hydroxylated rutile SnO2(110), with 4.7 terminal OH and 4.7 bridging OH per nm², ordered monolayer of the aminosilane C16H37NSi (O-H* + R-SiMe2(NMe2) → O-SiMe2R* + HNMe2, R = dodecyl), 3.11 molecules per nm², 2 per cell by BEEF-vdW on rev-vdW-DF2 geometries (remark: not checked against measurements; sensitive to the slab's thickness) => reaction energy per molecule (from the uncoated surface and the gas, negative if favourable) -0.77 eV